According to r2SCAN+rVV10, amorphous Si48Se29Te23 (remark: a learned potential made the glass; this method failed its lab check; its conductivities tend to be low) has a k_AF (T = 100 K) of 0.130 W m-1 K-1, a k_AF (T = 150 K) of 0.145 W m-1 K-1, a k_AF (T = 200 K) of 0.153 W m-1 K-1, a k_AF (T = 250 K) of 0.158 W m-1 K-1, a k_AF (T = 400 K) of 0.164 W m-1 K-1 and a k_AF (T = 500 K) of 0.166 W m-1 K-1. At the r2SCAN+rVV10 level, a-Zr₀.₆Ta₀.₄Ox (remark: a learned potential made the glass; this method failed its lab check; its conductivities tend to be low) shows a k_AF (T = 600 K) of 1.05 W m-1 K-1. According to r2SCAN+rVV10, amorphous Ge31Sb7Te32Se30 (remark: a learned potential made the glass; this method failed its lab check; its conductivities tend to be low) has a k_AF (T = 600 K) of 0.145 W m-1 K-1. At the r2SCAN+rVV10 level, amorphous Sn79W13Ga8 oxide (remark: a learned potential made the glass; this method failed its lab check; its conductivities tend to be low) shows a k_AF (T = 600 K) of 0.825 W m-1 K-1. According to r2SCAN+rVV10, a-As–S (26 at.% As and 74 at.% S) (remark: a learned potential made the glass; this method failed its lab check; its conductivities tend to be low) has a k_AF (T = 600 K) of 0.178 W m-1 K-1. According to r2SCAN+rVV10, a-Ge–Se–S (19 at.% Ge, 49 at.% Se and 32 at.% S) (remark: a learned potential made the glass; this method failed its lab check; its conductivities tend to be low) has a k_AF (T = 600 K) of 0.129 W m-1 K-1. At the r2SCAN+rVV10 level, amorphous Ta54Nb21Zr15Hf10 oxide (remark: a learned potential made the glass; this method failed its lab check; its conductivities tend to be low) shows a k_AF (T = 100 K) of 0.377 W m-1 K-1, a k_AF (T = 150 K) of 0.513 W m-1 K-1, a k_AF (T = 200 K) of 0.613 W m-1 K-1, a k_AF (T = 250 K) of 0.686 W m-1 K-1, a k_AF (T = 400 K) of 0.811 W m-1 K-1 and a k_AF (T = 500 K) of 0.852 W m-1 K-1. At the r2SCAN+rVV10 level, amorphous In48Sn45Ga7 oxide (remark: a learned potential made the glass; this method failed its lab check; its conductivities tend to be low) shows a k_AF (T = 100 K) of 0.441 W m-1 K-1, a k_AF (T = 150 K) of 0.584 W m-1 K-1, a k_AF (T = 200 K) of 0.684 W m-1 K-1, a k_AF (T = 250 K) of 0.754 W m-1 K-1, a k_AF (T = 400 K) of 0.862 W m-1 K-1 and a k_AF (T = 500 K) of 0.895 W m-1 K-1. According to r2SCAN+rVV10, amorphous In75Si25 oxide (remark: a learned potential made the glass; this method failed its lab check; its conductivities tend to be low) has a k_AF (T = 100 K) of 0.391 W m-1 K-1, a k_AF (T = 150 K) of 0.502 W m-1 K-1, a k_AF (T = 200 K) of 0.575 W m-1 K-1, a k_AF (T = 250 K) of 0.626 W m-1 K-1, a k_AF (T = 400 K) of 0.704 W m-1 K-1 and a k_AF (T = 500 K) of 0.729 W m-1 K-1. According to r2SCAN+rVV10, a-Si–N–O (52 at.% Si, 38 at.% N and 10 at.% O, 2.454 g/cm3) (remark: a learned potential made the glass; this method failed its lab check; its conductivities tend to be low) has a k_AF (T = 100 K) of 0.396 W m-1 K-1, a k_AF (T = 150 K) of 0.592 W m-1 K-1, a k_AF (T = 200 K) of 0.729 W m-1 K-1, a k_AF (T = 250 K) of 0.824 W m-1 K-1, a k_AF (T = 400 K) of 0.978 W m-1 K-1 and a k_AF (T = 500 K) of 1.03 W m-1 K-1. At the r2SCAN+rVV10 level, a-SiO₂-Na₂O (27.8 mol% Na₂O, balance SiO₂) (remark: a learned potential made the glass; this method failed its lab check; its conductivities tend to be low) shows a k_AF (T = 600 K) of 0.934 W m-1 K-1. At the r2SCAN+rVV10 level, a-Al-La-O-N (cation ratio Al:La = 60:40, N/(N+O) = 0.44) (remark: a learned potential made the glass; this method failed its lab check; its conductivities tend to be low) shows a k_AF (T = 600 K) of 0.950 W m-1 K-1. According to r2SCAN+rVV10, a-Zn₀.₅₆Ge₀.₃W₀.₁₄Ox (remark: a learned potential made the glass; this method failed its lab check; its conductivities tend to be low) has a k_AF (T = 100 K) of 0.384 W m-1 K-1, a k_AF (T = 150 K) of 0.487 W m-1 K-1, a k_AF (T = 200 K) of 0.553 W m-1 K-1, a k_AF (T = 250 K) of 0.599 W m-1 K-1, a k_AF (T = 400 K) of 0.673 W m-1 K-1 and a k_AF (T = 500 K) of 0.697 W m-1 K-1. According to r2SCAN+rVV10, a-Si–Sb–Te (7 at.% Si, 32 at.% Sb and 61 at.% Te) (remark: a learned potential made the glass; this method failed its lab check; its conductivities tend to be low) has a k_AF (T = 600 K) of 0.148 W m-1 K-1. At the r2SCAN+rVV10 level, a-Si-Sr-O-N (cation ratio Si:Sr = 83:17, N/(N+O) = 0.67) (remark: a learned potential made the glass; this method failed its lab check; its conductivities tend to be low) shows a k_AF (T = 100 K) of 0.369 W m-1 K-1, a k_AF (T = 150 K) of 0.564 W m-1 K-1, a k_AF (T = 200 K) of 0.712 W m-1 K-1, a k_AF (T = 250 K) of 0.822 W m-1 K-1, a k_AF (T = 400 K) of 1.02 W m-1 K-1 and a k_AF (T = 500 K) of 1.09 W m-1 K-1. At the r2SCAN+rVV10 level, a-Hf₀.₄₄Zr₀.₃₈Y₀.₁₈Ox (remark: a learned potential made the glass; this method failed its lab check; its conductivities tend to be low) shows a k_AF (T = 100 K) of 0.437 W m-1 K-1, a k_AF (T = 150 K) of 0.618 W m-1 K-1, a k_AF (T = 200 K) of 0.749 W m-1 K-1, a k_AF (T = 250 K) of 0.841 W m-1 K-1, a k_AF (T = 400 K) of 0.984 W m-1 K-1 and a k_AF (T = 500 K) of 1.03 W m-1 K-1. At the r2SCAN+rVV10 level, a-C:H (33 at.% H, 2.518 g/cm3) (remark: a learned potential made the glass; the glass is under strong stress; this method failed its lab check; its conductivities tend to be low) shows a k_AF (T = 600 K) of 2.51 W m-1 K-1. At the r2SCAN+rVV10 level, a-Zn₀.₅₅Sn₀.₂₁Ga₀.₁₃Al₀.₁₁Ox (remark: a learned potential made the glass; this method failed its lab check; its conductivities tend to be low) shows a k_AF (T = 100 K) of 0.443 W m-1 K-1, a k_AF (T = 150 K) of 0.583 W m-1 K-1, a k_AF (T = 200 K) of 0.679 W m-1 K-1, a k_AF (T = 250 K) of 0.746 W m-1 K-1, a k_AF (T = 400 K) of 0.850 W m-1 K-1 and a k_AF (T = 500 K) of 0.881 W m-1 K-1. According to r2SCAN+rVV10, amorphous Nb44Ti38W11Si7 oxide (remark: a learned potential made the glass; this method failed its lab check; its conductivities tend to be low) has a k_AF (T = 600 K) of 0.915 W m-1 K-1. At the r2SCAN+rVV10 level, C45Si26H22N7 glass (2.226 g/cc) (remark: a learned potential made the glass; this method failed its lab check; its conductivities tend to be low) shows a k_AF (T = 600 K) of 1.12 W m-1 K-1. According to r2SCAN+rVV10, amorphous zirconium titanium oxide (Ti/(Zr+Ti) = 0.35) (remark: a learned potential made the glass; this method failed its lab check; its conductivities tend to be low) has a k_AF (T = 100 K) of 0.489 W m-1 K-1, a k_AF (T = 150 K) of 0.713 W m-1 K-1, a k_AF (T = 200 K) of 0.875 W m-1 K-1, a k_AF (T = 250 K) of 0.990 W m-1 K-1, a k_AF (T = 400 K) of 1.17 W m-1 K-1 and a k_AF (T = 500 K) of 1.23 W m-1 K-1. At the r2SCAN+rVV10 level, a-Zn₀.₆₃Ga₀.₃₇Ox (remark: a learned potential made the glass; this method failed its lab check; its conductivities tend to be low) shows a k_AF (T = 100 K) of 0.470 W m-1 K-1, a k_AF (T = 150 K) of 0.595 W m-1 K-1, a k_AF (T = 200 K) of 0.676 W m-1 K-1, a k_AF (T = 250 K) of 0.730 W m-1 K-1, a k_AF (T = 400 K) of 0.814 W m-1 K-1 and a k_AF (T = 500 K) of 0.839 W m-1 K-1. At the r2SCAN+rVV10 level, a-ZrTaSiOx (Zr:Ta:Si = 85:9:6) (remark: a learned potential made the glass; this method failed its lab check; its conductivities tend to be low) shows a k_AF (T = 100 K) of 0.467 W m-1 K-1, a k_AF (T = 150 K) of 0.672 W m-1 K-1, a k_AF (T = 200 K) of 0.819 W m-1 K-1, a k_AF (T = 250 K) of 0.922 W m-1 K-1, a k_AF (T = 400 K) of 1.08 W m-1 K-1 and a k_AF (T = 500 K) of 1.13 W m-1 K-1. According to r2SCAN+rVV10, a-Ta₀.₃₈Ga₀.₃₇Ti₀.₂₅Ox (remark: a learned potential made the glass; this method failed its lab check; its conductivities tend to be low) has a k_AF (T = 100 K) of 0.391 W m-1 K-1, a k_AF (T = 150 K) of 0.533 W m-1 K-1, a k_AF (T = 200 K) of 0.637 W m-1 K-1, a k_AF (T = 250 K) of 0.715 W m-1 K-1, a k_AF (T = 400 K) of 0.848 W m-1 K-1 and a k_AF (T = 500 K) of 0.892 W m-1 K-1. At the r2SCAN+rVV10 level, amorphous N38Si32H30 at 2.261 g/cm³ (remark: a learned potential made the glass; this method failed its lab check; its conductivities tend to be low) shows a k_AF (T = 100 K) of 0.337 W m-1 K-1, a k_AF (T = 150 K) of 0.508 W m-1 K-1, a k_AF (T = 200 K) of 0.637 W m-1 K-1, a k_AF (T = 250 K) of 0.736 W m-1 K-1, a k_AF (T = 400 K) of 0.921 W m-1 K-1 and a k_AF (T = 500 K) of 0.988 W m-1 K-1. At the r2SCAN+rVV10 level, a-HfLuOx (Hf:Lu = 87:13) (remark: a learned potential made the glass; this method failed its lab check; its conductivities tend to be low) shows a k_AF (T = 100 K) of 0.420 W m-1 K-1, a k_AF (T = 150 K) of 0.576 W m-1 K-1, a k_AF (T = 200 K) of 0.696 W m-1 K-1, a k_AF (T = 250 K) of 0.783 W m-1 K-1, a k_AF (T = 400 K) of 0.924 W m-1 K-1 and a k_AF (T = 500 K) of 0.967 W m-1 K-1. At the r2SCAN+rVV10 level, a-Ge–Te–Se (23 at.% Ge, 38 at.% Te and 39 at.% Se) (remark: a learned potential made the glass; this method failed its lab check; its conductivities tend to be low) shows a k_AF (T = 600 K) of 0.132 W m-1 K-1. According to r2SCAN+rVV10, amorphous antimony-tellurium (25 at.% Sb and 75 at.% Te) (remark: a learned potential made the glass; this method failed its lab check; its conductivities tend to be low) has a k_AF (T = 100 K) of 0.155 W m-1 K-1, a k_AF (T = 150 K) of 0.161 W m-1 K-1, a k_AF (T = 200 K) of 0.163 W m-1 K-1, a k_AF (T = 250 K) of 0.164 W m-1 K-1, a k_AF (T = 400 K) of 0.165 W m-1 K-1 and a k_AF (T = 500 K) of 0.166 W m-1 K-1. According to r2SCAN+rVV10, a-Ge–As–Sb–Te (42 at.% Ge, 17 at.% As, 10 at.% Sb and 31 at.% Te) (remark: a learned potential made the glass; this method failed its lab check; its conductivities tend to be low) has a k_AF (T = 100 K) of 0.156 W m-1 K-1, a k_AF (T = 150 K) of 0.165 W m-1 K-1, a k_AF (T = 200 K) of 0.168 W m-1 K-1, a k_AF (T = 250 K) of 0.170 W m-1 K-1, a k_AF (T = 400 K) of 0.172 W m-1 K-1 and a k_AF (T = 500 K) of 0.173 W m-1 K-1. At the r2SCAN+rVV10 level, a-Zn₀.₄₁Sn₀.₃₂Ga₀.₂₇Ox (remark: a learned potential made the glass; this method failed its lab check; its conductivities tend to be low) shows a k_AF (T = 600 K) of 0.888 W m-1 K-1. According to r2SCAN+rVV10, a-Si-Ca-O-N (cation ratio Si:Ca = 62:38, N/(N+O) = 0.18) (remark: a learned potential made the glass; this method failed its lab check; its conductivities tend to be low) has a k_AF (T = 100 K) of 0.462 W m-1 K-1, a k_AF (T = 150 K) of 0.641 W m-1 K-1, a k_AF (T = 200 K) of 0.760 W m-1 K-1, a k_AF (T = 250 K) of 0.843 W m-1 K-1, a k_AF (T = 400 K) of 0.983 W m-1 K-1 and a k_AF (T = 500 K) of 1.03 W m-1 K-1. At the r2SCAN+rVV10 level, a-InSiSnOx (In:Si:Sn = 88:6:6) (remark: a learned potential made the glass; this method failed its lab check; its conductivities tend to be low) shows a k_AF (T = 600 K) of 0.852 W m-1 K-1.